Simulation summary

CsNpCl₆ [R3̄m] was studied in r2SCAN+U, where its nearest neighbours (Np–Cl) equals 2.52 Å and its nearest neighbours (Cs–Cl) equals 3.74 Å.

Ca2Ir3Al9 [C2/c] was studied in r2SCAN, where its nearest neighbours (Ir–Al) equals 2.55 Å and its nearest neighbours (Ca–Al) equals 3.05 Å.

Cs₃As₂Cl₉ [P3̄m1] was studied in r2SCAN+rVV10, where its nearest neighbours (As–Cl) equals 2.34 Å and its nearest neighbours (Cs–Cl) equals 3.58 Å.

TlPb2Br5 [I4/mcm] was studied in r2SCAN+rVV10, where its nearest neighbours (Pb–Br) equals 2.93 Å and its nearest neighbours (Tl–Br) equals 3.51 Å.

NaPdBr₄ [P2₁/c] was studied in r2SCAN+rVV10, where its nearest neighbours (Pd–Br) equals 2.48 Å and its nearest neighbours (Na–Br) equals 2.90 Å.

ordered RbI₀.₂₅Cl₀.₇₅ [I4/mmm] was studied in r2SCAN+rVV10, where its nearest neighbours (Rb–Cl) equals 3.18 Å and its nearest neighbours (Rb–I) equals 3.40 Å.

Within r2SCAN, Sc₅Ni₄Ir [P4/mmm] is found to have a nearest neighbours (Sc–Ni) of 2.73 Å and a nearest neighbours (Sc–Ir) of 2.77 Å.

NbIrGa [P6̄2m] was studied in r2SCAN, where its nearest neighbours (Ir–Ga) equals 2.63 Å and its nearest neighbours (Nb–Ir) equals 2.73 Å.

Within r2SCAN+rVV10, C₁₂H₉ClMnN₈ [P1̄] is found to have a nearest neighbours (C–H) of 1.08 Å, a nearest neighbours (N–N) of 1.16 Å, a nearest neighbours (C–N) of 1.29 Å, a nearest neighbours (C–C) of 1.38 Å, a nearest neighbours (C–Cl) of 1.73 Å and a nearest neighbours (Mn–N) of 2.16 Å.

C₄H₄N₂OS [P2₁/c] was studied in r2SCAN+rVV10, where its nearest neighbours (H–N) equals 1.03 Å, its nearest neighbours (C–H) equals 1.08 Å, its nearest neighbours (C–O) equals 1.23 Å, its nearest neighbours (C–N) equals 1.35 Å and its nearest neighbours (C–S) equals 1.68 Å.

Within r2SCAN, SrAg₄P₂ [R3̄m] is found to have a nearest neighbours (Ag–P) of 2.61 Å and a nearest neighbours (Sr–P) of 3.20 Å.

Within r2SCAN, Li₄US₄ [C2/m] is found to have a nearest neighbours (Li–S) of 2.43 Å and a nearest neighbours (U–S) of 2.66 Å.